DFT results

tetragonal strontium titanate (I4/mcm, No. 140), substitutional Co impurity at the Ti site, defect charge -2, electron spin 3/2, point symmetry close to C_i by PBEsol on HSE06 geometries (remark: some of the distortion may be the host's own) → integrated spin density summed over all Co sites 2.59 electrons, integrated spin density summed over all O sites 0.45 electrons, integrated spin density summed over all Sr sites -0.01 electrons, integrated spin density summed over all Ti sites -0.03 electrons